Within PBEsol, a Ga substitutional on Hg (Ga_Hg) in tetragonal Zn2HgMgTe4 [I-4, no. 82] (1 in 4) (remark: doubtful) is found to have a calculated largest energy gap near the Fermi level of 0.597 eV.
Within PBEsol, orthorhombic Ga2Ag3Au8 [Cmmm, no. 65] is found to have a near-Fermi-level density of states (DOS, window half-width ≈ 0.4 eV) of 0.298 states/eV per atom, an isotropic shear modulus μ (Hill approximation) of 23.82 GPa, a Young's modulus (Voigt–Reuss–Hill average) of 67.05 GPa, a Poisson's ratio (Voigt–Reuss–Hill average) of 0.407, an isotropic aggregate VP of 3.274 km s⁻¹ and a shear sound speed (polycrystalline) of 1.293 km s⁻¹.
A sheet of Bi3Te4 [R-3m] (1 layer) was studied in r²SCAN+D3(BJ), where its electron work function equals 4.3 eV.
Within vdW-DF2, monoclinic Sn2Cu2AsP2Sb [C2, no. 5] (remark: doubtful: it includes the strain energy of another functional's geometry) is found to have an E_mix (ref. Cu2Sn2P3Sb and Cu2Sn2As3Sb, both C2) of -1.448 meV per atom.
Within PBEsol, orthorhombic Zn3Hg2Se4Te [Imm2, no. 44] is found to have a lowest zone-center optical phonon frequency (negative if imaginary) of 16.04 cm^-1.
Ga substituting for Hf in Hf2Si [I4/mcm] (1 in 16) was studied in OFR2 (remark: doubtful: it includes the strain energy of another functional's geometry), where its substitutional energy equals 1.8 eV.
A (001) film of AlPd8 (about 8 Å thick, with Si for the outermost Al) was studied in HSE06, where its electron work function equals 5.0 eV.
A neutral Ga vacancy in Fe6Ga2B [P31m] (27-atom cell) was studied in PBEsol+DMFT, where its largest persistent d-electron local moment in the paramagnet equals 2.044 μ_B and its highest instantaneous on-site magnetic moment of the d electrons equals 2.461 μ_B.
Within PBEsol, orthorhombic Ag6Eu2SrSi6 [Fmmm, no. 69] is found to have a calculated density of 7.060 g/cm^3, an average nearest-neighbor distance of 2.598 angstrom, a length of lattice vector a of 6.026 angstrom, a b-axis lattice constant of 10.46 angstrom, a lattice parameter c of 18.02 angstrom and an average distance between Eu and its 16 nearest neighbours of 3.291 angstrom.
tetragonal NiMoTi4(110) surface [P4/mmm, no. 123] (8.7 Å film) was studied in mBEEF, where its near-Fermi-level density of states (DOS, window half-width ≈ 0.2 eV) equals 1.271 states/eV per atom.
A neutral Ge-on-Sc antisite (next to 3 As and 3 Te) in Sc6GeAs2Te3 [P-1] (36-atom cell, from the pure elements) was studied in MACE-MPA-0 (machine-learned potential), where its defect formation enthalpy ΔHf equals 2.7 eV.
Within r2SCAN, the (100) surface of V5Pd [C2/m] (8.9 Å film) is found to have an E_surf of 3.1 J/m^2.
A Ti substitutional on Sc (Ti_Sc) in cubic Cu5Sc [F-43m, no. 216] (1 in 4) was studied in PBEsol, where its substitutional energy equals 0.9 eV.
A sheet of monoclinic BiSb3Te6 [Pm, no. 6] (2 layers) was studied in r²SCAN+D3(BJ), where its average nearest-neighbor distance equals 3.015 angstrom, its out-of-plane distance between the outermost atoms equals 17.84 angstrom and its mean interlayer distance equals 10.41 angstrom.
trigonal RhKTe2(10-10) surface [P-3m1, no. 164] (10.6 Å film) was studied in HSE06, where its ionization potential equals 4.4 eV.
trigonal AgPt(0001) surface [P-3m1, no. 164] (9.5 Å film) was studied in PET-OMAD-S (machine-learned potential), where its E_surf equals 1.1 J/m^2.
Within HSE06, Ag substituting for Si (site 1 of 2) in 4H-SiC [P63mc] (1 in 16) is found to have a calculated energy of the lowest unoccupied state relative to the highest occupied state of 0.000 eV.
Within PET-OMat-S (machine-learned potential), V2CrCo [P4/mmm] is found to have a c44 of 58.82 GPa, a Poisson's ratio (Voigt–Reuss–Hill average) of 0.345, an isotropic aggregate VP of 6.358 km s⁻¹, a shear sound speed (polycrystalline) of 3.092 km s⁻¹ and a Debye temperature from elastic constants of 450.3 K.
Within MACE-MPA-0 (machine-learned potential), orthorhombic Ba2Sb2O7 [Cmcm, no. 63] is found to have a volume of 16 Å³ per atom.
A Sc substitutional on Zr (Sc_Zr) in orthorhombic barium zirconium oxide (BaZrO3) [Imma, no. 74] (1 in 8) was studied in HSE06 (remark: doubtful), where its total magnetization of the cell equals 1 μ_B.
Within PBEsol, tetragonal Ga4Co5Mn [P4/mmm, no. 123] (remark: without LO-TO splitting) is found to have a top zone-centre optical mode of 295 cm^-1.
Ta substituting for Y in LaY2In9 [P4/mmm] (1 in 4) was studied in SCAN+rVV10 (remark: doubtful: it includes the strain energy of another functional's geometry), where its substitutional energy equals 3.7 eV.
Within PBEsol+DMFT, the (100) facet of orthorhombic gadolinium manganite (GdMnO3) [Pnma, no. 62] (11.1 Å film) (remark: not the ground state) is found to have a largest persistent d-electron local moment in the paramagnet of 3.859 μ_B and a highest instantaneous on-site magnetic moment of the d electrons of 3.953 μ_B.
Within PBEsol, orthorhombic Ni4Co2TaTi [Pmm2, no. 25] is found to have a near-Fermi-level density of states (DOS, window half-width ≈ 0.4 eV) of 0.957 states/eV per atom, a spin polarization ratio near the Fermi energy of -34.59 % and a maximum spin magnetic moment on a single atom of 1.049 μ_B.